GGA-PBEsol run on HgZn3Te4 (space group Amm2) finished: lowest optical phonon at the zone centre (negative if imaginary) = 23.38 cm⁻¹
r²SCAN run on CdHg3Se4 (space group I-42m) finished: lowest optical phonon at the zone centre (negative if imaginary) = 17.34 cm⁻¹, mean lattice thermal conductivity at 300 K = 0.564 W/(m K), lattice thermal conductivity along the c axis at 300 K = 0.550 W/(m K), mean lattice thermal conductivity at 300 K with a single isotope of each element = 0.565 W/(m K)
PET-OMAD-S (machine-learned potential) run on Nb5Hf (space group C2/m) finished: lowest optical phonon at the zone centre (negative if imaginary) = 85.54 cm⁻¹
r²SCAN run on NaScBi2O6 (space group R3), -1.5% biaxial strain in the (0001) plane finished: lowest optical phonon at the zone centre (negative if imaginary) = 109.7 cm⁻¹
r²SCAN run on CuInPbTe3Se (space group P1), at the lattice parameters of CuInSnTe3Se finished: lowest optical phonon at the zone centre (negative if imaginary) = 42.59 cm⁻¹
HSE06 run on Sn2PbSi (space group P3m1), under an applied pressure of 4.5 GPa finished: lowest optical phonon at the zone centre (negative if imaginary) = 17.12 cm⁻¹
r²SCAN run on β-TeO3, (11-20) plane strained biaxially by -1.5% finished: lowest optical phonon at the zone centre (negative if imaginary) = 226.2 cm⁻¹, mean electronic relative permittivity = 4.462, long-wavelength refractive index (mean over directions) = 2.112
HISS run on stannite-type Cu2ZnGeS4, uniaxially strained by +0.8% along [001] finished: lowest optical phonon at the zone centre (negative if imaginary) = 86.81 cm⁻¹